Simulation summary

LiMgCu<sub>12</sub>Al<sub>2</sub> (space group Imm2, No. 44), +1.6% equibiaxial strain in (010); r2SCAN meta-GGA; longest center-to-vertex distance in the Li coordination polyhedron 2.624 angstrom; perpendicular strain ε<sub>⊥</sub> along the (010) normal -0.858 %